First-principles data

compound	space group	system	functional	remark	result
m-hafnium oxide	-	substitutional Pd on the Hf site, total magnetic moment 0 μB for q = -2 and 1 μB for q = -3	r2SCAN meta-GGA	the host also self-traps holes; such values missed their lab check	emission linewidth at 0 K for hole capture by the -3 charge state 0.57 eV
β-Si3N4	P63/m	interstitial C, net spin 2 μB at charge 0 and 1 μB at charge -1	DD-r2SCAN	such values missed their lab check	emission FWHM at 0 K for electron capture in charge state 0 0.48 eV; emission linewidth at 0 K for hole capture by the -1 charge state 0.59 eV
4H-SiC	P63mc	Be on C's site, on the quasi-cubic site of C, net spin 2 μB at charge 0 and 1 μB at charge -1	HSE06 hybrid DFT	the same atoms are lower as another defect; the spin is unsure; such values missed their lab check	emission linewidth at 0 K for hole capture by the -1 charge state 0.39 eV
diamond cubic silicon	-	complex of a substitutional Se impurity and a substitutional Se impurity, total magnetic moment 1 μB for q = +1 and 0 μB for q = 0	HISS	depends on the cell's size; such values missed their lab check	emission FWHM at 0 K for electron capture in charge state +1 0.04 eV; emission linewidth at 0 K for hole capture by the 0 charge state 0.05 eV